Computed values

Calculations on an O atom (neighbours Ga at 1.83 Å (which has 4 O), Zn at 2.03 Å (4 O), Zn at 2.06 Å (4 O), In at 2.30 Å (6 O)) in amorphous In-Ga-Zn oxide (In:Ga:Zn = 1:3:2) (defect-free, quenched sample 5, 1 eV broadening, energy scale calibrated to ZnO's measured peak) with LAK with a full core hole on r2SCAN geometries (remark: not checked against measurements; a learned potential made the glass) yield an oxygen K-edge photoabsorption cross section at peak 1 of 3 of 1.29 Mb, an O K-edge absorption cross section at the 2nd of 3 peaks of 0.52 Mb and an O K-edge NEXAFS cross section at the 3rd of 3 maxima of 0.36 Mb.
Calculations on a C atom (bonded to 3 H and C) of intact adsorbed HexSH on hydroxylated (001) face of anatase-phase TiO2 bearing 4.7 terminal OH groups per square nanometer (surface coverage 0.78 nm⁻²) with HSE06 ΔSCF on r2SCAN+rVV10 geometries (remark: its lab check passed, but had no case like this; the real surface's full reconstruction is left out) yield a BE(C 1s) relative to E_vac of the surface prior to adsorption (single-line experimental calibration) of 289.83 eV.
With HSE, we obtain for interstitial H near the interface of Al2O3 on cation-terminated In0.5Ga0.5As(001) (4.3 Å into the In0.5Ga0.5As from interface 1, the upper cation-terminated (001) face of In0.5Ga0.5As against Al2O3, bonded to 1 As at charge +1, bonded to 1 Ga at charge -1) (remark: one site in one model; a metastable level; this method missed its lab check; includes rebonding) a 1D configuration coordinate offset ΔQ, charge states 0/-1 of 11.4 amu^½ Å.
With PBE0-D3(BJ)//ωB97X-D3(BJ), we obtain for the gas-phase protolysis Ga(C2H5)3 + HBr → Ga(C2H5)2Br + C2H6 a H(products) − H(reactants) at 298 K of -172.4 kJ mol⁻¹.
With r2SCAN+rVV10, we obtain for the reaction HCl(g) → Cl* + H* (dissociative adsorption; Cl goes to the Al adatom and H to the N rest atom) at an adatom and the nearest rest atom (bare Al and bare N) on clean AlN(000-1)-2×2 with Al adatoms (1.00 nm² cell) a Cl-Al bond length of the newly formed bond in the product of 2.11 Å and a H-N bond length of the newly formed bond in the product of 1.02 Å.
Calculations on iPrOH adsorbed on hydroxylated wurtzite ZnO(0001), with 5.6 bridging OH per nm² (molecularly adsorbed at 0.92 per nm²) with r2SCAN+rVV10 (remark: the slab has an unscreened polarization field; at best metastable, as a reacted form is lower in r2SCAN+rVV10; a bond of the surface opens) yield a q_ads (Bader, net) of -0.03 e and a vacuum-level change caused by the adsorbate of 0.36 eV.
With DD-PBE0 on HSE06 geometries, we obtain for a substitutional Ni impurity at the Mg site in MgO (charge -1, spin 1/2, about D2h symmetry, nucleus: Mg with 6 O at 2.05 to 2.11 Å, 4.2 Å from the atom with the most spin, mean of 2 alike) a ²⁵Mg quadrupolar coupling constant CQ of -2.03 MHz and a Voronoi atomic spin population ρ of 0.002 electrons.
Calculations on the aqueous cleavage of the In-O bond of In(OH)2(H2O)-OSn(OH)3 (a cluster model of an oxide of In, Ga, Zn or Sn, such as IGZO or ITO) by oxalic acid (3 additional explicit water molecules, 1 M etchant, pathway in which the metal first binds the incoming group) with ωB97M-V/C-PCM//B3LYP-D4 (remark: this method missed its lab check; no saddle was found, so a constrained structure stands in for it; includes the metal's uptake of water; the metal may hold too few waters; forms with a further bridge, which can be much lower, were left out) yield a Gibbs free energy of TS2 (In–O bond formation) relative to the separated reactants at 25 °C of -73.0 kJ mol⁻¹.
With RPBE//rev-vdW-DF2, we obtain for the reaction Ir(CH2CH)(C2H4)(acac)* → Ir(C2H4)(acac)* + CH2CH* on Ir(100) (acac: acetylacetonate) (remark: this method puts whole depositions too far uphill) a reaction energy at infinite separation of the adsorbed species of -0.39 eV.
With LC-ωPBE-D3(BJ)/SMD//B3LYP-D4, we obtain for the aqueous cleavage of the Ge-H bond of Ge(GeH3)(SiH3)2-H (a cluster model of SiGe) by HF (3 further explicit waters, etchant at 1 mol/L, direct path with no adduct) (remark: this method missed its lab check; the change with temperature is unreliable; ωB97M-V's barriers for Ge and SiGe are far above those from measured etch rates) a common logarithm of the transition-state theory (TST) rate per bond per second in 1 molar etchant at 80 °C of -10.9.
Calculations on an N atom (bonded to 2 C and Hf; one of 3 alike) of intact adsorbed Hf(NMe2)4 on amine-functionalized monoclinic HfO2(001) bearing 3.8 bridging NH2 and 3.8 bridging OH groups per square nanometer (surface coverage 0.95 nm⁻²) with r2SCAN ΔSCF on r2SCAN+rVV10 geometries (remark: its lab check passed, but had no case like this; the surface is metastable, as it has a lower form; at best metastable, as a reacted form is lower) yield a BE(N 1s) relative to E_vac of the surface prior to adsorption (single-line experimental calibration) of 401.89 eV.
Calculations on an interstitial H atom next to a substitutional F impurity at the O site in α-SnO (charge state +2) with r²SCAN (remark: such values missed their lab check) yield an O 1s EB(defective) − EB(pristine) in the initial-state picture for an atom 1.4 Å from the defect centre of 1.22 eV, an O 1s EB(defective) − EB(pristine) in the initial-state picture for an atom 2.5 Å from the defect centre of 0.49 eV, an O 1s EB(defective) − EB(pristine) in the initial-state picture for an atom 3.2 Å from the defect centre of 0.45 eV, an O 1s EB(defective) − EB(pristine) in the initial-state picture for an atom 3.3 Å from the defect centre of 0.53 eV, an O 1s EB(defective) − EB(pristine) in the initial-state picture for an atom 3.4 Å from the defect centre of 0.58 eV and an O 1s EB(defective) − EB(pristine) in the initial-state picture for an atom 3.6 Å from the defect centre of 0.34 eV.